With r2SCAN, we obtain for platinum incorporated on the rhodium sublattice in BaRhSbO<sub>6</sub> in P312 (1 in 6) a unit-cell parameter a of 5.272 Å, a c-axis lattice parameter of 5.778 Å, an average of the 6 shortest interatomic distances from the doping site of 1.997 Å and a relative variation of the volume per atom of 0.220 %.
Calculations on aluminum incorporated on the nickel sublattice in FePt<sub>2</sub>Ni in P4/mmm (1 in 8) with PBEsol+DMFT yield a largest local d moment surviving at long times in the paramagnet of 2.759 μB and a highest instantaneous on-site magnetic moment of the d electrons of 2.932 μB.